First-principles data

Crystal & Space group & Functional & Remark & Mixing energy relative to Ba$_4$O$_3$ and Sr$_4$O$_3$ in the P-43m structure [meV/atom] \\
\hline
Ba2Sr2O3 & Cmm2 & WC & doubtful: it includes the strain energy of another functional's geometry & 7.940 \\